Calculated properties

Compound  Case  Functional  Remark  Thermodynamic energy threshold E_thr at 0 K [eV]
the gas-phase dissociative ionization e⁻ + WClBr3 → WClBr2 + Br⁺ + 2 e⁻  -  B2GP-PLYP-D3(BJ)//ωB97X-D3(BJ)  not checked against measurements  15.11
the gas-phase dissociative ionization e⁻ + ZrCl(OMe) → Zr(OMe)⁺ + Cl + 2 e⁻  -  PBE0-D3(BJ)//ωB97X-D3(BJ)  not checked against measurements; a ground state's spin is unsure  11.09
gas-phase dissociative electron attachment e⁻ + TeCl(OEt) → Te(OEt) + Cl⁻  -  CCSD(T)//ωB97X-D3(BJ)  not checked against measurements  -0.78
gas-phase negative ion formation via e⁻ + TaCl(OH) → Ta(OH)⁻ + Cl  -  CCSD(T)//ωB97X-D3(BJ)  not checked against measurements; a ground state's spin is unsure  4.57
the gas-phase ion-pair formation e⁻ + FeCp(OH) → Fe(OH)⁺ + Cp⁻ + e⁻  -  PBE0-D3(BJ)//ωB97X-D3(BJ)  not checked against measurements  9.42
gas-phase ion-pair formation e⁻ + GaMeCl2 → GaCl2⁻ + CH3⁺ + e⁻  -  PBE0-D3(BJ)//ωB97X-D3(BJ)  not checked against measurements  10.13
gas-phase dissociative electron attachment e⁻ + GaH(OEt) → Ga(OEt) + H⁻  -  ωB97M-V//ωB97X-D3(BJ)  not checked against measurements  0.24
the gas-phase dissociative ionization e⁻ + SnH2Et2 → SnH2Et + C2H5⁺ + 2 e⁻  -  ωB97M-V//ωB97X-D3(BJ)  not checked against measurements  10.72
gas-phase dissociative electron attachment e⁻ + Ta(NtBu)(NEtMe)2 → Ta(NtBu)(NEtMe) + NEtMe⁻  -  r2SCAN-D4//ωB97X-D3(BJ)  not checked against measurements  3.41
gas-phase dissociative ionization e⁻ + Ge(CH2Ph)Cl3 → GeCl3⁺ + CH2Ph + 2 e⁻  -  ωB97M-V//ωB97X-D3(BJ)  not checked against measurements  11.34
gas-phase ion-pair formation e⁻ + BCl2(OEt) → BCl2⁻ + OEt⁺ (rearranged) + e⁻  -  B2GP-PLYP-D3(BJ)//ωB97X-D3(BJ)  not checked against measurements  10.87
the gas-phase dissociative ionization e⁻ + B(NMe2) → B + NMe2⁺ + 2 e⁻  -  B2GP-PLYP-D3(BJ)//ωB97X-D3(BJ)  not checked against measurements; a ground state's spin is unsure; the ion is taken intact, though it has a lower isomer  13.95
gas-phase dissociative electron attachment e⁻ + Ru(CO)4(NCMe) → Ru(CO)4⁻ + MeCN  NCMe: acetonitrile  r2SCAN-D4//ωB97X-D3(BJ)  not checked against measurements  -1.18
gas-phase dissociative ionization e⁻ + SiCpMe → SiCp⁺ + CH3 + 2 e⁻  -  CCSD(T)//ωB97X-D3(BJ)  not checked against measurements  7.90
gas-phase ion-pair formation e⁻ + SiF2(OSiMe3) → SiF2⁻ + OSiMe3⁺ (rearranged) + e⁻  -  PBE0-D3(BJ)//ωB97X-D3(BJ)  not checked against measurements  9.31
dissociative attachment process e + TiCl3 → Cl⁻ + TiCl2 in the gas phase  -  PBE0-D3(BJ)//ωB97X-D3(BJ)  not checked against measurements  0.94